DFT results

r²SCAN predicts that CuAuGe in P4/nmm has a quadrupole coupling size (Au) of 107 MHz and a highest NQR line (Au) of 53.6 MHz. r²SCAN predicts that CaIrTeO6 in #163 has a quadrupole coupling size (Ir) of 582 MHz and a highest NQR line (Ir) of 292 MHz. r²SCAN predicts that La2AuC2 in #15 has a quadrupole coupling size (Au) of 154 MHz and a highest NQR line (Au) of 83.7 MHz. r²SCAN predicts that CuAuSe2S2 in #11 has a quadrupole coupling size (Au) of 330 MHz and a highest NQR line (Au) of 167 MHz. r²SCAN gives CaOsO3 in Pnma a quadrupole coupling size (Os) of 224 MHz and a highest NQR line (Os) of 119 MHz. r²SCAN predicts that Cu2IrGa in P4/mmm has a quadrupole coupling size (Ir) of 359 MHz and a highest NQR line (Ir) of 179 MHz. r2SCAN+U+rVV10 gives CsHgCo2Br8 in #148 a quadrupole coupling size (Hg) of 17.6 MHz, a highest NQR line (Hg) of 8.81 MHz and a field gradient's asymmetry (Co) of 0.38. r2SCAN+rVV10 predicts that RbUS2 in R-3m has a quadrupole coupling size (S) of 0.256 MHz and a highest NQR line (S) of 0.128 MHz. r²SCAN predicts that SrLaPtAu in #38 has a quadrupole coupling size (Au) of 183 MHz and a highest NQR line (Au) of 94.9 MHz. r²SCAN predicts that Mg3Pd2Au in P4/mmm has a quadrupole coupling size (Au) of 15.1 MHz and a highest NQR line (Au) of 7.55 MHz. r²SCAN predicts that Ba2Au6SnSi in #166 has a quadrupole coupling size (Au) of 242 MHz and a highest NQR line (Au) of 121 MHz. r²SCAN gives RuIrPdPt in #99 a quadrupole coupling size (Ir) of 7.15 MHz and a highest NQR line (Ir) of 3.57 MHz. r²SCAN predicts that Ba2PdIrO6 in #12 has a quadrupole coupling size (Ir) of 656 MHz and a highest NQR line (Ir) of 337 MHz. r²SCAN predicts that CaAuZnAl2 in I4mm has a quadrupole coupling size (Au) of 99.9 MHz and a highest NQR line (Au) of 50.0 MHz. r²SCAN predicts that Mg2Pd5Au in #55 has a quadrupole coupling size (Au) of 181 MHz and a highest NQR line (Au) of 90.9 MHz. r2SCAN+rVV10 predicts that Cr2IrTe6 in #12 has a quadrupole coupling size (Ir) of 69.4 MHz and a highest NQR line (Ir) of 37.0 MHz.